First-principles data

| Formula | Space group | System | Method | Remark | Result |
|---|---|---|---|---|---|
| La₇Pt₂Te₂ | Imm2, No. 44 | potassium substitutional on lanthanum (KLa) (3-fold site), 1 in 21 | r²SCAN+SOC | - | electronic density of states near the Fermi level (within about 0.4 eV) 0.969 states/eV per atom |
| LaCuAuGe2 | I-4m2 | (100) surface, 6.4 Å film | TM | doubtful: it includes the strain energy of another functional's geometry | γ_surf 1.47 J m⁻² |
| rocksalt InAs | Fm3̄m, No. 225 | sodium substitutional on indium (NaIn), 1 in 16 | HSE06 | doubtful: it includes the strain energy of another functional's geometry | substitution energy E_sub -0.02 eV |
| HfAu | Pmma, No. 51 | - | PBEsol | - | electronic density of states near the Fermi level (within about 0.4 eV) 0.930 states/eV per atom; G_H 28.57 GPa; aggregate Young's modulus Y (VRH) 80.63 GPa; isotropic Poisson ratio (VRH) 0.411; longitudinal wave speed c_L in a polycrystal 3.366 km s⁻¹; polycrystalline transverse sound velocity 1.308 km s⁻¹ |